r²SCAN+SOC predicts that Ba2Au5Ag5 (Pmmm) has a density of states N(E) averaged over approximately E_F ± 0.4 eV of 0.378 states/eV per atom.

PBEsol predicts that LaScGa2 (P4/mmm, no. 123) has a density of states N(E) averaged over approximately E_F ± 0.4 eV of 0.624 states/eV per atom, a G_Hill of 35.58 GPa, an aggregate Young's modulus Y (VRH) of 91.37 GPa, an elastic constant C11 of 87.27 GPa, an elastic constant C12 of 64.61 GPa and an elastic constant C13 of 53.93 GPa.

r²SCAN-L gives Ti2TaNbC4 (P4mm) a density of states N(E) averaged over approximately E_F ± 0.4 eV of 0.281 states/eV per atom.

r2SCAN gives Se substituting for B in TiB (Pnma) (1 in 16) a density of states N(E) averaged over approximately E_F ± 0.4 eV of 0.458 states/eV per atom.

OFR2 predicts that Hf2Zr2CN (C2, no. 5) has a density of states N(E) averaged over approximately E_F ± 0.4 eV of 0.491 states/eV per atom.

r2SCAN gives a neutral vacant iridium site (VIr) (site 2 of 2) in Y5Ir2Pb (Fmmm, no. 69) (32 atoms per supercell) a density of states N(E) averaged over approximately E_F ± 0.4 eV of 0.902 states/eV per atom.

PBEsol+U+SOC gives a neutral vacant iron site (VFe) (6-fold site) in GdFe5 (P6/mmm, no. 191) (36 atoms per supercell) a density of states N(E) averaged over approximately E_F ± 0.4 eV of 1.091 states/eV per atom, a M_tot per cell of 10.19 μ_B, a largest atomic spin magnetic moment of 7.004 μ_B and a maximum absolute local orbital moment of 0.048 μ_B.

r2SCAN gives a neutral Ca-on-Ni antisite in CaNi4Au8 (C2/m) (26-atom cell) a density of states N(E) averaged over approximately E_F ± 0.4 eV of 0.634 states/eV per atom.

optPBE-vdW predicts that Ni9Ga2As (P4/mmm, no. 123) has a density of states N(E) averaged over approximately E_F ± 0.4 eV of 0.890 states/eV per atom, a spin polarization near E_F of -9.40 % and a largest atomic spin magnetic moment of 0.138 μ_B.

MS-PBEl predicts that aluminum substituting for iron (AlFe) in L12 FePd3 (1 of 8 replaced) has a density of states N(E) averaged over approximately E_F ± 0.4 eV of 0.777 states/eV per atom, a spin polarization near E_F of -33.67 %, a M_tot per cell of 31.29 μ_B and a largest atomic spin magnetic moment of 3.451 μ_B.

optPBE-vdW gives TaNiRh (C2, no. 5) a density of states N(E) averaged over approximately E_F ± 0.4 eV of 0.674 states/eV per atom.

r²SCAN+rVV10 predicts that Te substituting for Sn in α-Sn (Fd-3m) (1 in 32) (remark: doubtful) has a density of states N(E) averaged over approximately E_F ± 0.4 eV of 0.231 states/eV per atom.